Formula  Space group  System  Theory  Remark  Energy of formation [eV]
Be1 Cd4 Te8 Zn3  Pm  neutral Zn monovacancy (site 1 of 3), 32-atom supercell, referenced to the pure elements  DFT (PBE)  doubtful: it includes the strain energy of another functional's geometry  1.2